{"compound": "Bi5SbS3Te6", "system": "neutral S vacancy (site 2 of 3) in a sheet, 30-atom cell", "method": "HSE03", "remark": "doubtful: the cells may differ in a second way, such as a distortion that only some of them made, so their differences needn't come from the stated change", "conduction band minimum below the vacuum level [eV]": 4.15}
{"compound": "CuMgP (10-10) surface", "space_group": "P63mc", "system": "thickness t = 6.8 Å", "method": "HSE", "conduction band minimum below the vacuum level [eV]": 3.98}
{"compound": "MgAs2O6", "space_group": "P-31m", "system": "(11-20) surface, 4.8 Å film", "method": "HSE", "conduction band minimum below the vacuum level [eV]": 4.96}
{"compound": "ZrBrCl", "system": "two-dimensional crystal", "method": "HISS", "conduction band minimum below the vacuum level [eV]": 3.76}
{"compound": "barite (BaSO4)", "system": "(001) face, thickness t = 7.1 Å", "method": "HSE", "conduction band minimum below the vacuum level [eV]": 1.08}
{"compound": "BiMgS2Br", "system": "film, in (100) orientation,, slab thickness of about 13 Å, indexed in the ordered cell, Bi atoms nearest the surface replaced with Sb", "method": "HSE", "conduction band minimum below the vacuum level [eV]": 4.22}
{"compound": "Na3ScBr6", "space_group": "P-31c", "system": "(0001) surface, 19.4 Å film", "method": "r²SCAN", "conduction band minimum below the vacuum level [eV]": 4.34}
{"compound": "Al2Ga3InP6 (100) surface", "space_group": "C2", "system": "thickness t = 5.9 Å", "method": "HSE", "conduction band minimum below the vacuum level [eV]": 4.83}
{"compound": "Ga2MgGeN4 (100) surface", "space_group": "I-42m", "system": "thickness t = 11.4 Å", "method": "HSE12", "conduction band minimum below the vacuum level [eV]": 5.54}
{"compound": "ordered In0.4Al0.6P0.2As0.8 (010) surface", "space_group": "Cm", "system": "thickness t = 6.1 Å", "method": "HSE12", "conduction band minimum below the vacuum level [eV]": 4.57}
{"compound": "PtSnHfS6", "space_group": "P312", "system": "two-dimensional crystal, 2 monolayers", "method": "r2SCAN+rVV10+SOC", "conduction band minimum below the vacuum level [eV]": 5.04}
{"compound": "TlAuS2 (100) surface", "space_group": "P4/mbm", "system": "thickness t = 11.1 Å", "method": "r2SCAN+SOC", "conduction band minimum below the vacuum level [eV]": 5.03}
{"compound": "CrAsTe (100) surface", "space_group": "Pca21", "system": "thickness t = 12.6 Å", "method": "GGA-PBEsol", "conduction band minimum below the vacuum level [eV]": 4.62}
{"compound": "SnPb2SeTe2 (11-20) surface", "space_group": "P3m1", "system": "thickness t = 6.7 Å", "method": "HSE", "conduction band minimum below the vacuum level [eV]": 3.85}
{"compound": "CdBeO2 (110) surface", "space_group": "I-42d", "system": "thickness t = 9.8 Å", "method": "optB86b-vdW", "conduction band minimum below the vacuum level [eV]": 4.33}
{"compound": "PdRb2H2 (001) surface", "space_group": "I4/mmm", "system": "thickness t = 6.3 Å", "method": "r²SCAN", "conduction band minimum below the vacuum level [eV]": 0.39}
{"compound": "alpha-YSF", "space_group": "P4/nmm", "system": "(100) surface, 9.3 Å film", "method": "r²SCAN", "conduction band minimum below the vacuum level [eV]": 3.31}
{"compound": "YInSe3", "space_group": "P3m1", "system": "sheet, 1 layer", "method": "rVV10", "remark": "doubtful", "conduction band minimum below the vacuum level [eV]": 6.46}
{"compound": "HfTe (11-20) surface", "space_group": "P-6m2", "system": "thickness t = 7.4 Å", "method": "HSEsol", "conduction band minimum below the vacuum level [eV]": 3.60}
{"compound": "ordered W0.5Mo0.5SeTe", "space_group": "Cm", "system": "two-dimensional crystal, 2 monolayers", "method": "rVV10", "remark": "doubtful", "conduction band minimum below the vacuum level [eV]": 4.04}
{"compound": "InSbSe", "space_group": "Pm", "system": "two-dimensional crystal, 1L nanosheet", "method": "r2SCAN+D3(BJ)", "remark": "doubtful", "conduction band minimum below the vacuum level [eV]": 3.68}
{"compound": "TiCaSb2 (11-20) surface", "space_group": "R3m", "system": "thickness t = 4.0 Å", "method": "HSE", "remark": "doubtful: this k-mesh is coarse for a metal", "conduction band minimum below the vacuum level [eV]": 3.53}
{"compound": "ZnBaO2 (100) surface", "space_group": "Pna21", "system": "thickness t = 12.6 Å", "method": "HSE12", "conduction band minimum below the vacuum level [eV]": 0.68}
{"compound": "K2NiF4-type Ca2SiO4 (100) surface", "space_group": "I4/mmm", "system": "thickness t = 3.6 Å", "method": "HSE", "conduction band minimum below the vacuum level [eV]": 1.20}
{"compound": "TlKCl4 (001) surface", "space_group": "I41/a", "system": "thickness t = 15.1 Å", "method": "r²SCAN", "conduction band minimum below the vacuum level [eV]": 5.13}
{"compound": "AgHg2BSe4", "space_group": "I-4", "system": "(100) surface, 8.6 Å film", "method": "GGA-PBEsol", "conduction band minimum below the vacuum level [eV]": 4.39}
{"compound": "LaAuAsH", "space_group": "P3m1", "system": "(11-20) surface, 13.0 Å film", "method": "GGA-PBEsol", "conduction band minimum below the vacuum level [eV]": 4.01}
{"compound": "In2S2Se", "space_group": "R-3m", "system": "two-dimensional crystal, 1L nanosheet", "method": "r2SCAN+D3(BJ)", "conduction band minimum below the vacuum level [eV]": 5.82}
{"compound": "VCsSe2 (001) surface", "space_group": "C2/c", "system": "thickness t = 10.6 Å", "method": "r2SCAN+D3(BJ)-ATM", "conduction band minimum below the vacuum level [eV]": 3.93}
{"compound": "In5As2Sb3", "space_group": "Imm2", "system": "(010) surface, 11.2 Å film", "method": "PBEsol+D3", "conduction band minimum below the vacuum level [eV]": 4.18}
{"compound": "Ga2Mg2S2Se3", "space_group": "P-3m1", "system": "two-dimensional crystal, 1L nanosheet", "method": "HISS", "conduction band minimum below the vacuum level [eV]": 3.40}
{"compound": "MgTe (100) surface", "space_group": "P42/mnm", "system": "thickness t = 3.9 Å", "method": "GGA-PBEsol", "conduction band minimum below the vacuum level [eV]": 3.04}